compound; symmetry; method; remark; E_form [eV atom⁻¹]
MgGa2Ge2; I4/mmm; r²SCAN; -; 0.18
CaCdPH; P63mc; PBEsol; -; -0.60
CdMg3SeTe3; P3m1; PBEsol; -; -0.79
W-Ir-Rh compound WIrRh2; Cmcm; PBEsol; -; -0.33
Cs2CdO2; I4/mmm; revTPSS; doubtful: it includes the strain energy of another functional's geometry; -1.02
K2Mg3SnP4 (potassium magnesium tin phosphide); C222; optB88-vdW; doubtful: it includes the strain energy of another functional's geometry; -0.60
Cu2MgO2S2Sr2; I4/mmm; MACE-MPA-0 (machine-learned potential); -; -1.76
Hf2TiN2; R-3m; r2SCAN+SOC; doubtful: it includes the strain energy of another functional's geometry; -1.57